Simulation summary

wurtzite AlN (P63mc), C on Al's site, net spin 1 μB at charge 0 and 0 μB at charge -1
functional: r²SCAN
total mass-weighted distortion ΔQ (0/-1): 1.92 amu^½ Å
maximum displacement of any atom between the q = 0 and q = -1 geometries: 0.37 Å

3C-SiC (F-43m), Cl on C's site, net spin 1 μB at charge +2 and 0 μB at charge +1
functional: DD-r²SCAN
total mass-weighted distortion ΔQ (+2/+1): 0.28 amu^½ Å
maximum displacement of any atom between the q = +2 and q = +1 geometries: 0.02 Å

GaAs, Au at the Ga position, net spin 3 μB at charge +1 and 2 μB at charge 0
functional: HISS
remark: the spin is unsure
total mass-weighted distortion ΔQ (+1/0): 2.82 amu^½ Å
maximum displacement of any atom between the q = +1 and q = 0 geometries: 0.12 Å

C (Fd-3m), defect pair of interstitial H and a substitutional As impurity, net spin 0 μB at charge +2 and 1 μB at charge +1
functional: HSE06
remark: the pair isn't bound at some charges
total mass-weighted distortion ΔQ (+2/+1): 1.59 amu^½ Å
maximum displacement of any atom between the q = +2 and q = +1 geometries: 0.66 Å

interstitial O near the interface of amorphous HfO2 on amorphous Al2O3, 1.7 Å into the amorphous Al2O3 from interface 1, bonded to 2 Al + 1 Hf at charge +2, bonded to 3 Al at charge -2
functional: HSE06
remark: one site in one model; includes a wider rearrangement of the stack; its depth differs with its charge; this method missed its lab check; includes rebonding
mass-weighted distortion ΔQ (0/-2): 25.0 amu^½ Å

A-La2O3, Ni at the La position, net spin 5 μB at charge +2 and 4 μB at charge +1
functional: r²SCAN
remark: the same atoms are lower as another defect; the spin is unsure
total mass-weighted distortion ΔQ (+2/+1): 1.97 amu^½ Å
maximum displacement of any atom between the q = +2 and q = +1 geometries: 0.19 Å

MgO, native O interstitial, net spin 0 μB at charge 0 and 1 μB at charge -1
functional: DD-r²SCAN
remark: one charge is never the lowest (negative U)
total mass-weighted distortion ΔQ (0/-1): 1.92 amu^½ Å
maximum displacement of any atom between the q = 0 and q = -1 geometries: 0.24 Å

interstitial O near the interface of SiO2 on the polar faces of 4H-SiC (model 3), 0.3 Å into the 4H-SiC from interface 1, the Si face, (0001), of 4H-SiC against SiO2, bonded to 2 Si at charge 0, bonded to 2 Si at charge -2
functional: HSE06
remark: one site in one model; a metastable level; the defect moves or rebonds away from this site; its depth differs with its charge; this method missed its lab check; includes rebonding
mass-weighted distortion ΔQ (0/-1): 17.5 amu^½ Å

beta-Si3N4, defect pair of a N monovacancy and Al at the Si position, on the N site with 3 Si neighbours at a mean 1.73 Å, net spin 0 μB at charge +2 and 1 μB at charge +1
functional: r²SCAN
remark: one charge is never the lowest (negative U)
total mass-weighted distortion ΔQ (+2/+1): 4.18 amu^½ Å
maximum displacement of any atom between the q = +2 and q = +1 geometries: 0.47 Å

baddeleyite-type HfO2, defect pair of interstitial Li and Sn at the Hf position, net spin 1 μB at charge 0 and 0 μB at charge -1, in a metastable form at charge 0
functional: HISS
remark: one charge is never the lowest (negative U)
total mass-weighted distortion ΔQ (0/-1): 2.12 amu^½ Å
maximum displacement of any atom between the q = 0 and q = -1 geometries: 0.21 Å

monoclinic Ga2O3, Co at the Ga position, on the Ga site with 6 O neighbours at a mean 2.00 Å, net spin 0 μB at charge 0 and 1 μB at charge -1, in a metastable form at charge -1
functional: HSE06
remark: the spin is unsure; a lower electronic state was found
total mass-weighted distortion ΔQ (0/-1): 1.93 amu^½ Å
maximum displacement of any atom between the q = 0 and q = -1 geometries: 0.20 Å

V_N near the Si3N4/Si(111) interface, 0.8 Å into the amorphous Si3N4 from interface 1, at a site bonded to 3 Si
functional: HSE06
remark: one site in one model; one charge is only metastable; this method missed its lab check; includes rebonding
mass-weighted distortion ΔQ (+1/-1): 7.1 amu^½ Å